Compound; System; Functional; Remark; Result
Si(100)-(2×1), with one Cl on each dimer atom; recoil ejection of SiCl from the surface, kick along the outward normal to the group SiCl as a whole, which has 3 Si-Si bonds to the surface and whose Si lies 1.94 Å below the highest atom, 1.18 nm² cell at 0 K, one trajectory after a recoil of 9.525 eV; r2SCAN molecular dynamics; -; "greatest force pulling the SiCl back 4.80 eV/Å; rise of the SiCl at the greatest force 1.17 Å; angle of its flight from the normal (as the SiCl comes clear) 31 degrees; kinetic energy of its lateral motion (as the SiCl comes clear) 0.18 eV; kinetic energy of its rotation and vibration (as the SiCl comes clear) 0.52 eV; kinetic energy of the slab (as the SiCl comes clear) 1.09 eV"
a shorted capacitor of wurtzite AlN (0001) between NiSi2(110) electrodes; 8 cation planes thick, fluorite-type NiSi2 strained to fit the film, abrupt single-domain model; r2SCAN+rVV10; "the same calculation in HSE06 missed its lab check; an electrode reconstructed"; "electron barrier (interface that the polarization points away from) 1.85 eV; electron barrier (interface that the polarization points toward) 2.53 eV; hole barrier (interface that the polarization points away from) 3.09 eV; hole barrier (interface that the polarization points toward) 2.41 eV"